Simulation summary

| Formula | Case | Functional | Remark | IAO partial charge on C in the ground state [e] |
|---|---|---|---|---|
| SiO2 on the polar faces of 4H-SiC | C atom (bonded to 1 N at 1.54 Å and 3 Si at 1.90 to 1.94 Å; bonded to the added N; 3.7 Å into the 4H-SiC from the interface at the Si face (0001) of 4H-SiC) at a C vacancy with 3 N in place of 3 Si beside it (charge -3; 3.8 Å into the 4H-SiC from the interface at the Si face (0001) of 4H-SiC) in a stack | HSE06 | one small model of the interface; includes a wider rearrangement of the stack; atoms move off their sites | -0.64 |